perovskite cesium cadmium fluoride, biaxially strained by -2% in the (001) plane | PBEsol | strain energy per atom 6.761 meV/atom | half-trace of the in-plane stress tensor (compression negative) -2.829 GPa
Ti$_2$TaNi$_2$PdGe$_3$ in #38, (001) biaxial strain, ε = -0.75% | SevenNet-l3i5 (machine-learned potential) | strain energy per atom 1.306 meV/atom | half-trace of the in-plane stress tensor (compression negative) -1.922 GPa